DFT results

Compound; Symmetry; System; Functional; Result
trigonal C3GePb3Sn; P3m1; -; rVV10; density of states within about 0.2 eV of the Fermi level 0.226 states/eV per atom
3R-molybdenum disulphide; R3m; uniaxial strain ∥ [11-20]: +2.4%, transverse dimensions constant; non-SCC DFTB+LJ (tight binding); calculated band gap 1.50 eV
Y3TlZnP4; P-43m; +0.8% uniaxial strain along [111]; DFT (PBE); volume 30.3 Å³/atom
CdBe5Sb4; P-42m; -; DFT (PBEsol); "density 5.200 g/cm³; mean distance to the nearest neighbour 2.496 Å; lattice constant a 6.092 Å; lattice constant c 5.546 Å; mean distance from the Be site to its first shell of neighbours 2.640 Å"